MoF₃ adsorbed on the Mo (111) facet was studied in r2SCAN+rVV10//rev-vdW-DF2 (remark: the same calculation in rev-vdW-DF2 missed its lab check on binding energies), where its harmonic free energy of adsorption at 10 Pa (200 °C) equals -4.88 eV, its harmonic free energy of adsorption at 10 Pa (300 °C) equals -4.60 eV and its harmonic free energy of adsorption at 10 Pa (400 °C) equals -4.32 eV.